Computed values

Compound	Symmetry	Functional	Remark	Result	experiment
Ni2TaV5	P-4m2, no. 115	DFT (r2SCAN)	-	crystallographic density D_x 8.743 g/cm^3; ⟨d_NN⟩ 2.417 angstrom; lattice parameter along the a axis 4.690 angstrom; unit-cell edge length c 4.775 angstrom; mean separation ⟨d⟩ between tantalum and its 14 closest neighbors 2.750 angstrom; mean separation ⟨d⟩ between vanadium and its 14 closest neighbors 2.740 angstrom	-
Cl6CsFrTe	F-43m, no. 216	hybrid DFT (HSE06)	-	crystallographic density D_x 3.663 g/cm^3; ⟨d_NN⟩ 2.825 angstrom; lattice parameter along the a axis 10.81 angstrom; mean separation ⟨d⟩ between francium and its 12 closest neighbors 3.825 angstrom; mean separation ⟨d⟩ between cesium and its 12 closest neighbors 3.825 angstrom	-
MgZr5ScSn	Amm2	DFT (r2SCAN)	-	crystallographic density D_x 5.947 g/cm^3; ⟨d_NN⟩ 3.118 angstrom; lattice parameter along the a axis 5.168 angstrom; length of lattice vector b 6.327 angstrom; unit-cell edge length c 11.00 angstrom; mean separation ⟨d⟩ between zirconium and its 12 closest neighbors 3.170 angstrom	-
AgAu2CuNi4Pb8	C2/m, no. 12	DFT (r2SCAN)	-	crystallographic density D_x 12.01 g/cm^3; ⟨d_NN⟩ 2.665 angstrom; lattice parameter along the a axis 10.64 angstrom; length of lattice vector b 8.608 angstrom; unit-cell edge length c 9.117 angstrom; angle between the a and c axes of the conventional cell 125.6 degrees	-
Ag3PdSi4Zn2	C2, no. 5	DFT (r2SCAN)	-	crystallographic density D_x 6.445 g/cm^3; ⟨d_NN⟩ 2.464 angstrom; lattice parameter along the a axis 9.473 angstrom; length of lattice vector b 7.042 angstrom; unit-cell edge length c 5.552 angstrom; angle between the a and c axes of the conventional cell 110.5 degrees	-
Mn2VGeN	I4/mcm	DFT (r2SCAN)	doubtful	crystallographic density D_x 6.545 g/cm^3; ⟨d_NN⟩ 2.125 angstrom; lattice parameter along the a axis 5.534 angstrom; unit-cell edge length c 8.199 angstrom; mean separation ⟨d⟩ between vanadium and its 2 closest neighbors 2.050 angstrom	-
VO2	C2/m	DFT (r2SCAN)	-	crystallographic density D_x 4.481 g/cm^3; ⟨d_NN⟩ 1.871 angstrom; lattice parameter along the a axis 13.93 angstrom; length of lattice vector b 2.831 angstrom; unit-cell edge length c 4.699 angstrom; angle between the a and c axes of the conventional cell 95.44 degrees	VO2 (monoclinic, P21/c): density = 4.65 g/cm³ (X-ray density)
AgAuNi4Sn8	C2/m, no. 12	DFT (r2SCAN)	-	crystallographic density D_x 8.925 g/cm^3; ⟨d_NN⟩ 2.637 angstrom; lattice parameter along the a axis 17.94 angstrom; length of lattice vector b 4.244 angstrom; unit-cell edge length c 7.346 angstrom; angle between the a and c axes of the conventional cell 97.81 degrees	-
As2NbP2Ta3	Cm, no. 8	DFT (r2SCAN)	-	crystallographic density D_x 10.59 g/cm^3; ⟨d_NN⟩ 2.555 angstrom; lattice parameter along the a axis 12.07 angstrom; length of lattice vector b 3.380 angstrom; unit-cell edge length c 6.794 angstrom; angle between the a and c axes of the conventional cell 106.5 degrees	-
F4NbTl2	Fmmm, no. 69	DFT (PBEsol)	-	crystallographic density D_x 5.707 g/cm^3; ⟨d_NN⟩ 2.271 angstrom; mean separation ⟨d⟩ between niobium and its 6 closest neighbors 1.978 angstrom	-
As3Sb5Sc10Se2	Pm, no. 6	DFT (r2SCAN)	-	crystallographic density D_x 5.209 g/cm^3; ⟨d_NN⟩ 2.768 angstrom; lattice parameter along the a axis 8.973 angstrom; length of lattice vector b 5.704 angstrom; unit-cell edge length c 8.977 angstrom; angle between the a and c axes of the conventional cell 90.34 degrees	-
SSe7Zr4	R3m, no. 160	DFT (r2SCAN)	-	crystallographic density D_x 4.998 g/cm^3; ⟨d_NN⟩ 2.655 angstrom; lattice parameter along the a axis 7.619 angstrom; unit-cell edge length c 18.83 angstrom; mean separation ⟨d⟩ between sulfur and its 3 closest neighbors 2.571 angstrom; mean separation ⟨d⟩ between selenium and its 3 closest neighbors 2.700 angstrom	-
AgAu3Ta6	Amm2, no. 38	DFT (r2SCAN)	-	crystallographic density D_x 16.90 g/cm^3; ⟨d_NN⟩ 2.823 angstrom; lattice parameter along the a axis 4.772 angstrom; length of lattice vector b 4.772 angstrom; unit-cell edge length c 15.40 angstrom; mean separation ⟨d⟩ between silver and its 14 closest neighbors 3.026 angstrom	-
Ir8Ru3	C2/m, no. 12	DFT (PBEsol)	-	crystallographic density D_x 20.08 g/cm^3; ⟨d_NN⟩ 2.680 angstrom; lattice parameter along the a axis 8.526 angstrom; length of lattice vector b 3.812 angstrom; unit-cell edge length c 9.710 angstrom; angle between the a and c axes of the conventional cell 105.3 degrees	-
Hf3O8Si	Immm, no. 71	DFT (r2SCAN)	-	crystallographic density D_x 8.551 g/cm^3; ⟨d_NN⟩ 1.908 angstrom; mean separation ⟨d⟩ between hafnium and its 6 closest neighbors 2.070 angstrom	-
AgGe3Hg2Yb3	Amm2, no. 38	DFT (r2SCAN)	-	crystallographic density D_x 10.61 g/cm^3; ⟨d_NN⟩ 2.820 angstrom; lattice parameter along the a axis 4.291 angstrom; length of lattice vector b 12.62 angstrom; unit-cell edge length c 7.197 angstrom; mean separation ⟨d⟩ between silver and its 12 closest neighbors 3.111 angstrom	-
Mg2P4PbSi	I-4, no. 82	hybrid DFT (HSE06)	-	crystallographic density D_x 3.624 g/cm^3; ⟨d_NN⟩ 2.367 angstrom; lattice parameter along the a axis 5.812 angstrom; unit-cell edge length c 11.06 angstrom; mean separation ⟨d⟩ between silicon and its 4 closest neighbors 2.250 angstrom; mean separation ⟨d⟩ between lead and its 4 closest neighbors 2.594 angstrom	-
Mg3CdCu6Si2	P3m1	DFT (r2SCAN)	-	crystallographic density D_x 6.112 g/cm^3; ⟨d_NN⟩ 2.562 angstrom; lattice parameter along the a axis 4.999 angstrom; unit-cell edge length c 7.818 angstrom; mean separation ⟨d⟩ between magnesium and its 16 closest neighbors 2.920 angstrom; mean separation ⟨d⟩ between cadmium and its 16 closest neighbors 2.924 angstrom	-
orthorhombic perovskite O3ScY	-	DFT (PBEsol)	-	crystallographic density D_x 5.011 g/cm^3; ⟨d_NN⟩ 2.106 angstrom; lattice parameter along the a axis 5.683 angstrom; length of lattice vector b 7.869 angstrom; unit-cell edge length c 5.390 angstrom; mean separation ⟨d⟩ between yttrium and its 8 closest neighbors 2.469 angstrom	density = 4.931 g/cm³ (perovskite, from unit-cell volume)
AlGaIn4Se6	Cm, no. 8	HSE06+D3	-	crystallographic density D_x 5.016 g/cm^3; ⟨d_NN⟩ 2.543 angstrom; lattice parameter along the a axis 20.48 angstrom; length of lattice vector b 3.929 angstrom; unit-cell edge length c 8.795 angstrom; angle between the a and c axes of the conventional cell 105.6 degrees	-
Ti2Rh8Zn3InGa2	I4/mmm	DFT (r2SCAN)	-	crystallographic density D_x 10.12 g/cm^3; ⟨d_NN⟩ 2.613 angstrom; lattice parameter along the a axis 6.051 angstrom; unit-cell edge length c 12.28 angstrom; mean separation ⟨d⟩ between zinc and its 8 closest neighbors 2.621 angstrom; mean separation ⟨d⟩ between indium and its 8 closest neighbors 2.670 angstrom	-
CdHg4SeTe4	P1, no. 1	DFT (r2SCAN)	-	crystallographic density D_x 7.297 g/cm^3; ⟨d_NN⟩ 2.762 angstrom; lattice parameter along the a axis 6.499 angstrom; length of lattice vector b 7.951 angstrom; unit-cell edge length c 7.951 angstrom; mean separation ⟨d⟩ between cadmium and its 4 closest neighbors 2.800 angstrom	-
Mn4AlGa3Ge4	I4mm	DFT (r2SCAN)	-	crystallographic density D_x 6.855 g/cm^3; ⟨d_NN⟩ 2.510 angstrom; lattice parameter along the a axis 5.525 angstrom; unit-cell edge length c 11.85 angstrom; mean separation ⟨d⟩ between gallium and its 9 closest neighbors 2.675 angstrom; mean separation ⟨d⟩ between aluminum and its 9 closest neighbors 2.672 angstrom	-
Al10As5P3Sb2	Pm, no. 6	DFT (PBEsol)	-	crystallographic density D_x 4.410 g/cm^3; ⟨d_NN⟩ 2.564 angstrom; lattice parameter along the a axis 6.389 angstrom; length of lattice vector b 3.668 angstrom; unit-cell edge length c 15.89 angstrom; angle between the a and c axes of the conventional cell 97.47 degrees	-